Computed values

At the r2SCAN+rVV10 level, Ti-substituted HfO2 (monoclinic, P21/c) with a Ti cation fraction of 37.5% (stress-free, one quasi-random Hf20Ti12O64 cell) shows a mean Born effective charge on Ti atoms of 5.17 e, a mean Born effective charge on Hf atoms of 5.31 e and a mean Born effective charge on O atoms of -2.63 e.
According to r2SCAN+rVV10, HfO2 in the tetragonal P42/nmc phase with 18.8% titanium substitution on the cation sublattice (stress-free, one quasi-random Hf26Ti6O64 cell) (remark: the tetragonal cell is distorted, and is tetragonal only on average; the cell is held, and may deform if free) has a mean Born effective charge on Ti atoms of 5.26 e, a mean Born effective charge on Hf atoms of 5.29 e and a mean Born effective charge on O atoms of -2.64 e.
According to r2SCAN+rVV10, HfO2 in the tetragonal P42/nmc phase with 12.5% titanium substitution on the cation sublattice (clamped to the polar phase's (001) plane at -2% biaxial strain, in its own lowest orientation, one quasi-random Hf28Ti4O64 cell) (remark: the tetragonal cell is distorted, and is tetragonal only on average) has a mean Born effective charge on Ti atoms of 5.23 e, a mean Born effective charge on Hf atoms of 5.27 e and a mean Born effective charge on O atoms of -2.63 e.
At the r2SCAN+rVV10 level, Ti-substituted Hf0.5Zr0.5O2 (monoclinic, P21/c) with a Ti cation fraction of 6.25% (clamped to the polar phase's (001) plane at 0% biaxial strain, in its own lowest orientation, one quasi-random Hf15Zr15Ti2O64 cell) shows a mean Born effective charge on Ti atoms of 5.12 e, a mean Born effective charge on Hf atoms of 5.21 e, a mean Born effective charge on Zr atoms of 5.28 e and a mean Born effective charge on O atoms of -2.62 e.